Calculated properties

Formula, Symmetry, System, Functional, Surface energy per unit area [J/m2]
Mg2Si2AsP3(0 0 1) slab, "C2, monoclinic", "top layer a half-occupied layer of As, then Mg", r2SCAN meta-GGA, 1.01
SmMn2Si2, I4/mmm, "(103) surface, ending in Mn over Si", r2SCAN meta-GGA, 1.28
Ba3FeN3(0001) slab, "P6_3/m, hexagonal", "top layer Ba3FeN3, then Ba3FeN3", r2SCAN meta-GGA, 0.56
RuIrO4(1 0 0) slab, "Cmmm, orthorhombic", "top layer O, then RuIrO2", r2SCAN meta-GGA, 1.64
KCr5S8, C2/m, "(91-1) surface, ending in CrS3 (out of KCr5S8) over KCr4S5 (out of KCr5S8) and KCr5S8", r2SCAN meta-GGA, 0.80
CrB-type SrSi(1 1 0) slab, -, "top layer Sr, then Si", r2SCAN meta-GGA, 0.98
BaCuV2O7, Pnma, "(100) surface, ending in O over O and V", r2SCAN meta-GGA, 0.48
TiSn7O16(1 0 0) slab, "Immm, orthorhombic", "top layer 4 O, then TiSn7O8", r2SCAN meta-GGA, 1.31
Ba3In4O9, R32, "(10-11) surface, ending in 2 O over Ba", r2SCAN meta-GGA, 1.10
La2Sc2O5(0 1 1) slab, "Imma, orthorhombic", "top layer a half-occupied layer of ScO2, then La", r2SCAN meta-GGA, 1.45
BaSrAg2P2(10-12) slab, "P-3m1, trigonal", "top layer P, then Ag", r2SCAN+rVV10, 0.88
AgIn2AsTe2, I-4m2, "(100) surface, ending in AgIn2AsTe2 over AgIn2AsTe2", r2SCAN+rVV10, 0.51
Y3Cu2, Cmmm, "(110) surface, ending in Y over Cu", r2SCAN meta-GGA, 1.28
DyP(1 1 1) slab, "Fm-3m, cubic", "top layer a half-occupied layer of Dy, then P", r2SCAN meta-GGA, 2.06
BiMnS2Cl(1 0 0) slab, "Pnma, orthorhombic", "top layer a half-occupied layer of S, then Bi", r2SCAN meta-GGA, 0.30
Ti6In2N(1 0 1) slab, "I4/mmm, tetragonal", "top layer Ti, then Ti2In", r2SCAN meta-GGA, 1.64